First-principles data

With PBE, we obtain for defect chalcopyrite CdGa2S4 (I-4) a calculated energy gap of 2.05 eV. Experiment gives it a band gap of 3.44 eV (single crystal, photoelectric measurements).
Calculations on Ge1 O1 (P4/nmm) with LDA yield a calculated energy gap of 0.98 eV.
With GW (G₀W₀@PBEsol), we obtain for zinc-blende ZnSe (F-43m) a calculated energy gap of 2.31 eV. When it is measured, the band gap is 2.58 eV (sphalerite, at Γ).
Calculations on the titanium tin sulfide TiSnS4 (P3m1) with HSE06 yield a calculated energy gap of 1.15 eV.
With RPBE, we obtain for the aluminum oxide Al3O4 (Imma) (at 1.5 GPa) a calculated energy gap of 0.00 eV.
With r2SCAN, we obtain for Ge2 Sb1 Sc1 Te5 (P3m1) a calculated energy gap of 0.36 eV.
With PBEsol, we obtain for Ga2AlP3 (P3m1) (-2% uniaxial strain along [0001]) a calculated energy gap of 1.28 eV.
Calculations on Pb3ZrTi2O9 (Pm) with HSE03 yield a calculated energy gap of 3.03 eV.
With HSE06@PBE, we obtain for Al6 As5 Sb1 (P3m1) (+1% biaxial strain in the (0001) plane, other dimensions held) a calculated energy gap of 1.25 eV.
Calculations on the magnesium mercury sulfide MgHgS2 (R3m) with HSE06@PBE yield a calculated energy gap of 1.78 eV.
Calculations on the yttrium niobium oxide YNbO4 (P2_1) with HSE06@PBE yield a calculated energy gap of 4.57 eV. In experiments on YNbO4 (C2/c), the optical gap is 4.4 eV (luminescence excitation spectrum).
With revPBE, we obtain for alpha-quartz GeO2 (P3121) a calculated energy gap of 3.61 eV. Experiment gives it a band gap of 6.6 eV (hexagonal, quartz type).